cuprous iodide, two-dimensional structure
functional: HSE06
CBM depth below vacuum: 2.11 eV

SnGeBi4Te8, sheet, -1% uniaxial strain along a shortest lattice vector
functional: HSE06
CBM depth below vacuum: 4.11 eV

GeO, sheet
functional: HSEsol
CBM depth below vacuum: 3.08 eV

AlGaIn4Te6, two-dimensional structure
functional: r²SCAN+D4
remark: doubtful
CBM depth below vacuum: 3.79 eV

Si3H, sheet, -2% biaxial strain in its plane
functional: LDA
CBM depth below vacuum: 3.77 eV

Ge2P3Si, two-dimensional structure
functional: GGA-PBE
CBM depth below vacuum: 3.98 eV

NbWReS6, sheet, +0.5% uniaxial strain in its plane, at right angles to a shortest lattice vector
functional: LDA
CBM depth below vacuum: 4.72 eV

BiGeS4Sb, two-dimensional structure
functional: rev-vdW-DF2
remark: doubtful
CBM depth below vacuum: 6.22 eV